Computed values

Calculations on the surface reaction HCOOH_ads → HCOO_ads + H_ads on Ru(0001) with 5.9 × 10¹⁴ cm⁻² of preadsorbed O (A = 1.02 nm²) with harmonic transition-state theory on optB88-vdW//rev-vdW-DF2 (remark: the same calculation in rev-vdW-DF2 missed its lab check on clean surfaces' barriers; any barrier to entering the layer is left out) yield a log10 of the reactive sticking coefficient at 300 °C, neglecting site blocking by the layer of 0.0.
Calculations on H2O2* dissociation to 2 OH* on the Ir(111) surface covered with 7.8 CO per nm² (A = 1.03 nm²) with harmonic transition-state theory on rev-vdW-DF2 (remark: this method missed its lab check on clean surfaces' barriers; the layer rearranges into a higher form than its reference, and a lower one may exist; any barrier to entering the layer is left out) yield a log10 of the reactive sticking coefficient at 300 °C, neglecting site blocking by the layer of -1.1.